formula, symmetry, theory, remark, result
orthorhombic Co2IrMn, Pmmm, r2SCAN meta-GGA, -, maximum atomic magnetic moment μ_max 3.45 μB; magnetic polarization J 1.18 T; magnitude of the spin polarization at the Fermi level 31 %; ferromagnetic stabilization energy relative to the lowest competing magnetic order -82 meV per magnetic atom
orthorhombic O6RuZr2, Pca21, r2SCAN meta-GGA, -, maximum atomic magnetic moment μ_max 0.96 μB; magnetic polarization J 0.00 T; ferromagnetic stabilization energy relative to the lowest competing magnetic order -41 meV per magnetic atom
orthorhombic AgFe3Ru3, Pmm2, r2SCAN meta-GGA, the magnetic order is undecided, maximum atomic magnetic moment μ_max 2.97 μB; magnetic polarization J 1.01 T; magnitude of the spin polarization at the Fermi level 22 %; ferromagnetic stabilization energy relative to the lowest competing magnetic order 0.0 meV per magnetic atom
Li2Mn5Al3, R-3m, r2SCAN meta-GGA, the magnetic order is undecided, maximum atomic magnetic moment μ_max 3.93 μB; magnetic polarization J 0.21 T; magnitude of the spin polarization at the Fermi level 31 %; ferromagnetic stabilization energy relative to the lowest competing magnetic order -47 meV per magnetic atom